Within r2SCAN, cubic Li3GdN2 [#206] is found to have a modulus of rigidity of 42 GPa and a Young modulus of 108 GPa.